Relaxed structures from a DFT study of an O vacancy near the interface of SiO2 on Ge(001)

They can include metastable forms and reference structures, such as a clean host or a free molecule. Learned potentials proposed many of the starting structures, and made any amorphous part.

A reaction's end (Ge96H5O70Si30, charge +1), relaxed in r2SCAN:
201
Lattice="11.3532 0 0 0 11.3532 0 -0.0758 -0.4005 28.642" pbc="T T T"
O 11.345 5.686 0.361
O 5.649 11.213 0.375
Ge 9.815 10.107 0.649
Ge 6.945 6.847 0.799
Ge 10.277 4.372 0.882
Ge 6.696 1.117 1.055
Ge 2.011 1.844 1.102
Ge 3.652 3.694 1.052
Ge 1.139 6.786 1.147
Ge 4.516 10.043 1.058
Ge 8.44 5.457 2.169
Ge 11.176 8.576 2.158
Ge 0.066 2.742 2.3
Ge 5.671 8.335 2.317
Ge 8.444 11.282 2.284
Ge 5.468 2.734 2.371
Ge 2.716 5.47 2.435
Ge 2.867 11.296 2.379
Ge 9.826 7.025 3.592
Ge 9.911 1.334 3.667
Ge 7.034 4.112 3.674
Ge 4.203 6.944 3.715
Ge 1.338 9.842 3.651
Ge 7.105 9.783 3.729
Ge 4.234 1.277 3.89
Ge 1.331 4.121 3.889
Ge 8.473 2.724 5.104
Ge 5.652 5.551 5.125
Ge 11.237 5.63 5.123
Ge 2.761 8.405 5.085
Ge 8.493 8.375 5.145
Ge 11.312 11.257 5.11
Ge 5.685 11.193 5.193
Ge 2.789 2.706 5.251
Ge 9.85 4.183 6.539
Ge 4.188 9.795 6.546
Ge 9.913 9.82 6.546
Ge 1.348 1.291 6.597
Ge 7.096 1.302 6.576
Ge 4.241 4.153 6.587
Ge 1.355 7.004 6.551
Ge 7.048 6.978 6.553
Ge 11.291 2.763 7.948
Ge 5.661 2.729 7.994
Ge 2.798 5.581 7.968
Ge 8.455 5.577 7.988
Ge 5.618 8.387 7.955
Ge 11.32 8.426 7.998
Ge 2.787 11.228 7.98
Ge 8.503 11.233 7.982
Ge 4.225 1.292 9.389
Ge 9.911 1.337 9.375
Ge 1.38 4.149 9.385
Ge 7.06 4.169 9.426
Ge 4.216 6.993 9.4
Ge 9.884 6.993 9.409
Ge 1.38 9.844 9.43
Ge 7.038 9.811 9.367
Ge 5.636 -0.136 10.806
Ge 11.322 -0.043 10.822
Ge 2.805 2.713 10.801
Ge 8.491 2.726 10.797
Ge -0.022 5.576 10.808
Ge 5.632 5.59 10.84
Ge 2.826 8.431 10.813
Ge 8.445 8.423 10.816
Ge 7.077 1.284 12.188
Ge 4.224 4.126 12.218
Ge 9.927 4.12 12.21
Ge 1.406 7.024 12.2
Ge 9.849 9.906 12.187
Ge 1.42 1.317 12.29
Ge 7.021 7.043 12.288
Ge 4.224 9.832 12.28
Ge -0.031 8.529 13.515
Ge 5.662 2.661 13.593
Ge 2.831 5.583 13.598
Ge 8.485 5.55 13.566
Ge 2.812 -0.135 13.744
Ge 8.45 -0.073 13.698
Ge 0 2.744 13.692
Ge 5.606 8.473 13.791
Ge 9.921 7.05 14.827
Ge 7.09 4.089 14.957
Ge 4.277 1.3 15.124
Ge 9.94 1.297 15.114
Ge 1.363 4.269 15.067
Ge 4.156 6.994 15.141
Ge 1.378 9.769 15.141
Ge 7.011 9.953 15.241
Ge 0.354 6.204 16.218
Ge 3.072 3.054 16.289
Ge 5.516 5.32 16.321
Ge 8.705 8.541 16.294
Ge 8.75 2.984 16.366
Ge 2.233 7.855 16.401
Ge 11.06 10.94 16.528
Ge 5.684 0.106 16.791
H 9.695 4.035 16.94
O 4.256 4.225 16.94
O 9.971 9.602 16.908
O 6.572 5.652 17.741
O 10.774 6.02 17.745
O 2.437 2.353 17.814
O 8.242 7.764 17.812
O 8.121 2.209 17.887
H 2.511 8.199 17.863
O 4.646 10.436 17.882
O 5.633 7.984 18.154
O -0.022 0.018 18.252
Si 6.705 1.704 18.384
Si 6.951 7.06 18.449
O 1.237 4.536 18.699
O 5.746 2.867 18.911
Si 5.155 9.313 18.925
Si 2.143 3.273 19.097
Si 0.073 5.561 19.146
O 8.934 10.776 19.334
Si 10.569 10.765 19.541
O 3.487 3.9 19.735
O 6.476 9.841 19.717
O 0.712 6.854 19.88
O 10.945 9.237 19.908
O 6.997 0.992 19.983
O 4.049 8.917 20.004
Si 5.02 3.716 20.077
O 10.348 4.802 20.072
O 7.284 6.963 20.056
Si 7.641 10.756 20.25
O 1.468 2.423 20.296
O 5.602 5.163 20.37
H 6.573 1.475 20.729
O 10.88 0.326 20.835
Si 0.429 8.174 20.769
Si 6.868 5.812 21.125
O 9.504 2.543 21.236
O 8.023 4.692 21.248
Si 9.542 4.171 21.315
O 1.811 8.873 21.251
O 3.334 6.756 21.416
Si 3.348 8.385 21.351
O 5.199 2.892 21.48
Si 1.58 2.893 21.847
O 1.628 4.535 21.831
O 7.874 10.613 21.808
Si 10.448 1.411 21.94
O 11.041 7.666 22.121
Si 2.657 5.668 22.422
O 0.36 2.164 22.597
O 2.91 2.38 22.592
O 6.446 6.301 22.617
O 4.115 9.036 22.62
O 10.279 4.569 22.699
Si 4.27 3.218 22.808
O 3.892 4.783 23.016
O 9.673 0.634 23.134
Si 8.188 0.033 23.218
O 7.149 1.268 23.328
O 4.86 0.098 23.525
O 1.79 6.564 23.457
Si 0.376 7.377 23.57
Si 4.307 9.98 23.925
O 5.081 2.684 24.073
O 8.325 5.352 24.111
Si 7.032 6.289 24.147
Si 5.78 1.239 24.207
Si 9.906 5.119 24.173
O 0.628 8.813 24.25
O 10.709 6.492 24.443
O 7.925 10.351 24.408
O 7.478 7.797 24.48
O 2.873 10.209 24.61
O 5.443 9.366 24.913
Si 7.041 9.198 25.14
Si 1.614 9.496 25.323
O 10.207 4.09 25.383
O 6.114 5.704 25.364
O 6.087 0.995 25.773
O 8.291 2.413 26.048
O 0.771 10.564 26.206
O 2.218 8.324 26.258
Si 9.196 3.659 26.579
H 9.653 7.945 26.617
Si 6.867 2.041 26.749
O 7.457 9.206 26.706
O 5.998 3.426 26.814
Si 6.528 4.965 26.776
O 8.159 4.891 26.899
Si 8.649 8.483 27.563
Si 0.797 10.853 27.809
O 9.937 3.227 27.936
Si 2.447 8.354 27.855
O 1.666 0.837 28.074
O 5.943 5.744 28.076
O 7.195 1.452 28.195
O 3.95 8.811 28.208
H 3.931 3.649 28.26
O 2.079 6.909 28.434
O 1.456 9.505 28.48
O 10.728 -0.329 28.553
O 8.099 7.35 28.553

A reaction's end (Ge96H5O70Si30, charge +1), relaxed in HSE06:
201
Lattice="11.3532 0 0 0 11.3532 0 -0.0758 -0.4005 28.642" pbc="T T T"
O 11.331 5.7 0.381
O 5.642 11.208 0.382
Ge 9.837 10.109 0.642
Ge 6.939 6.864 0.805
Ge 10.278 4.377 0.887
Ge 6.698 1.106 1.04
Ge 3.654 3.686 1.048
Ge 4.512 10.035 1.047
Ge 2.009 1.844 1.103
Ge 1.141 6.79 1.134
Ge 8.442 5.467 2.16
Ge 11.182 8.574 2.153
Ge 0.062 2.738 2.296
Ge 5.657 8.329 2.321
Ge 8.443 11.27 2.271
Ge 5.47 2.721 2.362
Ge 2.714 5.466 2.422
Ge 2.863 11.286 2.367
Ge 9.828 7.021 3.583
Ge 1.338 9.836 3.645
Ge 9.903 1.326 3.654
Ge 7.032 4.109 3.655
Ge 4.193 6.935 3.712
Ge 7.102 9.772 3.718
Ge 4.231 1.265 3.877
Ge 1.33 4.115 3.879
Ge 8.465 2.716 5.088
Ge 5.645 5.536 5.11
Ge 11.23 5.619 5.109
Ge 2.751 8.392 5.076
Ge 8.487 8.361 5.132
Ge 11.303 11.247 5.095
Ge 2.784 2.691 5.234
Ge 5.679 11.177 5.177
Ge 9.844 4.168 6.523
Ge 1.347 6.987 6.537
Ge 7.043 6.96 6.537
Ge 4.182 9.778 6.531
Ge 9.906 9.804 6.529
Ge 1.34 1.275 6.58
Ge 7.086 1.286 6.553
Ge 4.235 4.134 6.569
Ge 11.28 2.743 7.931
Ge 2.786 5.557 7.945
Ge 5.608 8.364 7.936
Ge 5.65 2.703 7.972
Ge 8.445 5.554 7.972
Ge 11.307 8.403 7.979
Ge 2.775 11.205 7.96
Ge 8.489 11.213 7.957
Ge 9.893 1.312 9.35
Ge 7.028 9.789 9.343
Ge 4.21 1.268 9.367
Ge 1.372 4.126 9.365
Ge 7.052 4.134 9.401
Ge 4.207 6.961 9.374
Ge 9.875 6.968 9.39
Ge 1.367 9.816 9.407
Ge 11.298 -0.076 10.788
Ge 2.79 2.684 10.781
Ge 8.479 2.695 10.78
Ge 5.616 5.546 10.807
Ge 11.319 5.545 10.789
Ge 2.806 8.389 10.781
Ge 8.432 8.397 10.788
Ge 5.62 11.19 10.78
Ge 7.056 1.253 12.17
Ge 4.211 4.092 12.201
Ge 9.92 4.084 12.192
Ge 1.396 6.985 12.183
Ge 7.017 6.989 12.237
Ge 4.204 9.792 12.237
Ge 9.837 9.872 12.164
Ge 1.381 1.291 12.25
Ge 8.475 5.513 13.538
Ge 11.307 8.487 13.49
Ge 5.657 2.64 13.585
Ge 2.815 5.537 13.586
Ge 2.752 -0.192 13.672
Ge 8.439 -0.099 13.669
Ge -0.024 2.704 13.686
Ge 5.568 8.384 13.714
Ge 9.938 6.986 14.805
Ge 4.163 1.291 15.034
Ge 7.086 4.075 14.951
Ge 9.91 1.262 15.115
Ge 1.351 4.226 15.062
Ge 4.144 6.941 15.124
Ge 1.346 9.734 15.113
Ge 7.04 9.799 15.129
Ge 0.371 6.167 16.216
Ge 3.036 3.016 16.322
Ge 5.516 5.292 16.327
Ge 8.723 8.454 16.28
Ge 8.777 3.01 16.351
Ge 2.231 7.833 16.37
Ge 5.468 -0.189 16.5
Ge 11.036 10.905 16.508
H 9.792 4.076 16.755
O 9.932 9.581 16.849
O 4.302 4.126 16.863
H 6.288 1.006 17.56
O 6.526 5.639 17.76
O 10.829 6.018 17.753
O 8.246 7.681 17.776
H 2.514 8.176 17.831
O 4.621 10.377 17.841
O 2.435 2.349 17.856
O 8.25 2.399 17.961
O 5.658 7.989 18.144
O -0.029 -0.011 18.206
Si 6.947 7.039 18.461
Si 6.942 1.931 18.707
O 1.168 4.454 18.786
Si 5.184 9.304 18.941
O 5.869 3.037 19.037
Si 2.2 3.283 19.152
Si 0.084 5.576 19.182
O 8.97 10.683 19.337
Si 10.582 10.764 19.529
O 3.544 4.042 19.591
O 6.486 9.88 19.672
O 0.762 6.868 19.881
O 11.038 9.263 19.9
O 7.116 1.001 19.974
O 4.076 8.891 20.008
O 10.306 4.923 20.115
O 7.298 6.976 20.057
Si 5.005 3.812 20.163
Si 7.64 10.835 20.216
O 1.712 2.398 20.407
O 5.577 5.255 20.489
O 10.9 0.404 20.758
Si 0.48 8.19 20.773
O 9.534 2.617 21.202
Si 6.879 5.876 21.182
Si 9.537 4.232 21.346
O 8.015 4.743 21.307
O 1.853 8.886 21.274
Si 3.387 8.409 21.383
O 3.358 6.788 21.514
O 4.991 3.002 21.552
O 7.868 10.596 21.777
Si 10.447 1.454 21.889
Si 1.631 2.912 21.947
O 1.693 4.555 21.859
O 11.062 7.698 22.112
Si 2.662 5.709 22.512
O 0.344 2.198 22.575
O 4.159 9.106 22.617
O 10.279 4.607 22.733
O 6.486 6.399 22.666
O 2.852 2.456 22.884
Si 4.227 3.296 22.957
O 9.67 0.649 23.054
Si 8.188 0.036 23.157
O 3.864 4.86 23.2
O 7.175 1.275 23.352
O 1.748 6.589 23.507
O 4.843 0.17 23.561
Si 0.352 7.423 23.58
Si 4.333 10.037 23.932
O 5.154 2.748 24.128
Si 5.812 1.28 24.215
Si 9.899 5.162 24.201
O 8.317 5.365 24.154
Si 7.045 6.326 24.2
O 0.617 8.859 24.25
O 10.665 6.558 24.449
O 7.972 10.356 24.366
O 7.504 7.813 24.579
O 2.892 10.214 24.616
O 5.482 9.422 24.903
Si 7.077 9.256 25.142
Si 1.621 9.521 25.315
O 10.219 4.149 25.419
O 6.117 5.722 25.401
O 6.114 1.014 25.784
O 8.305 2.447 26.066
O 2.208 8.34 26.249
O 0.787 10.589 26.205
Si 9.202 3.691 26.596
H 9.62 7.924 26.629
O 7.496 9.312 26.709
Si 6.886 2.055 26.757
O 6.012 3.433 26.849
Si 6.53 4.972 26.801
O 8.16 4.911 26.939
Si 8.639 8.519 27.559
Si 2.441 8.359 27.84
Si 0.81 10.867 27.804
O 9.939 3.242 27.949
O 1.671 0.85 28.078
O 5.94 5.736 28.108
O 7.209 1.455 28.202
O 3.944 8.793 28.212
H 3.928 3.636 28.251
O 2.059 6.918 28.416
O 1.468 9.519 28.474
O 10.748 -0.326 28.56
O 8.031 7.439 28.572

A reaction's end (Ge96H5O70Si30, charge +1), relaxed in HSE06:
201
Lattice="11.3532 0 0 0 11.3532 0 -0.0758 -0.4005 28.642" pbc="T T T"
O 11.326 5.71 0.384
O 5.643 11.217 0.386
Ge 9.83 10.115 0.64
Ge 6.936 6.862 0.795
Ge 10.272 4.388 0.889
Ge 3.648 3.698 1.05
Ge 6.69 1.118 1.055
Ge 2.005 1.852 1.096
Ge 1.135 6.797 1.147
Ge 4.511 10.048 1.053
Ge 8.432 5.472 2.164
Ge 11.176 8.586 2.158
Ge 0.061 2.75 2.296
Ge 5.659 8.337 2.317
Ge 8.441 11.28 2.273
Ge 5.461 2.734 2.371
Ge 2.71 5.475 2.431
Ge 2.86 11.301 2.371
Ge 9.819 7.035 3.585
Ge 1.333 9.851 3.648
Ge 9.901 1.34 3.656
Ge 7.026 4.121 3.664
Ge 4.192 6.95 3.713
Ge 7.098 9.785 3.721
Ge 4.223 1.281 3.887
Ge 1.324 4.126 3.885
Ge 8.463 2.731 5.092
Ge 5.643 5.556 5.115
Ge 11.226 5.637 5.113
Ge 2.751 8.41 5.079
Ge 8.485 8.38 5.138
Ge 11.303 11.265 5.1
Ge 2.78 2.71 5.245
Ge 5.678 11.196 5.183
Ge 9.839 4.188 6.527
Ge 1.343 7.01 6.541
Ge 7.038 6.982 6.543
Ge 4.179 9.8 6.536
Ge 9.903 9.826 6.535
Ge 1.337 1.295 6.588
Ge 7.085 1.309 6.562
Ge 4.232 4.158 6.576
Ge 11.278 2.768 7.936
Ge 5.606 8.39 7.941
Ge 5.65 2.733 7.981
Ge 2.785 5.585 7.953
Ge 8.443 5.58 7.977
Ge 11.307 8.43 7.986
Ge 2.775 11.23 7.969
Ge 8.492 11.24 7.967
Ge 7.027 9.817 9.348
Ge 4.212 1.297 9.372
Ge 9.898 1.34 9.363
Ge 1.367 4.153 9.369
Ge 7.048 4.171 9.414
Ge 4.204 6.995 9.384
Ge 9.872 6.997 9.396
Ge 1.364 9.845 9.419
Ge 5.623 -0.132 10.786
Ge 11.308 -0.041 10.811
Ge 2.789 2.715 10.781
Ge 8.479 2.729 10.784
Ge 5.619 5.594 10.824
Ge 11.318 5.578 10.792
Ge 2.808 8.426 10.796
Ge 8.432 8.431 10.795
Ge 7.064 1.283 12.171
Ge 4.204 4.13 12.196
Ge 9.916 4.122 12.196
Ge 1.392 7.017 12.188
Ge 9.833 9.905 12.175
Ge 1.403 1.325 12.274
Ge 7.011 7.051 12.264
Ge 4.205 9.834 12.251
Ge 8.47 5.558 13.541
Ge 11.305 8.52 13.498
Ge 5.65 2.672 13.562
Ge 2.811 5.572 13.59
Ge 2.79 -0.141 13.713
Ge 8.441 -0.062 13.686
Ge -0.018 2.744 13.682
Ge 5.578 8.469 13.755
Ge 9.911 7.041 14.817
Ge 7.074 4.101 14.925
Ge 4.25 1.302 15.083
Ge 9.921 1.31 15.113
Ge 1.348 4.256 15.069
Ge 4.143 6.99 15.113
Ge 1.349 9.774 15.114
Ge 6.988 9.935 15.205
Ge 0.346 6.196 16.218
Ge 3.057 3.039 16.298
Ge 8.733 3.02 16.344
Ge 5.497 5.317 16.293
Ge 8.69 8.538 16.269
Ge 2.219 7.856 16.361
Ge 11.039 10.942 16.517
Ge 5.816 0.258 16.694
H 9.702 4.084 16.857
O 4.233 4.23 16.881
O 9.941 9.613 16.856
O 6.539 5.657 17.707
O 2.481 2.326 17.84
O 10.821 6.024 17.764
O 8.225 7.736 17.763
H 2.51 8.203 17.825
O 8.115 2.288 17.855
O 4.642 10.433 17.995
O 5.631 7.991 18.142
O 0.01 -0.027 18.233
H 3.796 10.837 18.225
Si 6.952 7.038 18.431
Si 6.769 1.736 18.49
O 1.219 4.471 18.714
O 5.732 2.875 18.911
Si 2.194 3.264 19.125
Si 5.224 9.229 19.056
Si 0.108 5.548 19.166
O 8.99 10.68 19.343
Si 10.6 10.737 19.541
O 3.522 3.967 19.681
O 6.546 9.761 19.74
O 7.004 0.906 19.837
O 0.772 6.832 19.896
O 11.048 9.226 19.893
O 7.285 6.946 20.028
Si 5.031 3.701 20.107
O 10.37 4.833 20.097
O 4.06 8.89 20.065
Si 7.651 10.829 20.204
O 1.604 2.386 20.344
O 5.643 5.144 20.374
O 10.918 0.336 20.803
Si 0.472 8.153 20.781
Si 6.893 5.804 21.124
O 9.55 2.557 21.213
Si 9.57 4.175 21.329
O 8.064 4.715 21.262
O 1.843 8.849 21.299
Si 3.369 8.361 21.435
O 5.1 2.943 21.531
O 3.365 6.742 21.5
O 1.669 4.516 21.848
O 7.876 10.657 21.771
Si 10.463 1.406 21.916
Si 1.619 2.874 21.896
O 11.054 7.665 22.119
Si 2.659 5.653 22.489
O 0.369 2.152 22.587
O 6.468 6.31 22.609
O 2.893 2.387 22.739
O 10.296 4.565 22.721
O 4.146 9.047 22.664
Si 4.256 3.235 22.89
O 9.685 0.629 23.099
O 3.868 4.793 23.142
Si 8.19 0.042 23.179
O 7.184 1.28 23.395
O 1.76 6.552 23.486
O 4.872 0.115 23.569
Si 0.362 7.385 23.581
Si 4.335 10 23.966
O 5.112 2.698 24.119
O 8.323 5.341 24.116
Si 7.038 6.286 24.144
Si 5.807 1.252 24.235
Si 9.903 5.125 24.183
O 0.633 8.82 24.251
O 10.679 6.515 24.446
O 7.95 10.331 24.356
O 7.483 7.787 24.487
O 2.89 10.205 24.632
O 5.474 9.379 24.938
Si 7.077 9.206 25.122
Si 1.618 9.501 25.324
O 10.211 4.114 25.404
O 6.119 5.704 25.362
O 6.094 1.005 25.808
O 8.294 2.432 26.075
O 0.776 10.571 26.203
O 2.208 8.327 26.262
Si 9.195 3.68 26.591
H 9.665 7.888 26.648
O 7.517 9.231 26.681
Si 6.872 2.056 26.768
O 6.004 3.44 26.838
Si 6.529 4.976 26.776
O 8.159 4.911 26.91
Si 8.667 8.485 27.561
Si 0.803 10.865 27.802
O 9.932 3.251 27.95
Si 2.441 8.361 27.853
O 1.665 0.849 28.073
O 5.947 5.761 28.072
O 7.195 1.476 28.219
O 3.942 8.809 28.216
H 3.93 3.655 28.257
O 2.067 6.923 28.437
O 1.462 9.52 28.477
O 10.74 -0.323 28.552
O 8.068 7.415 28.589
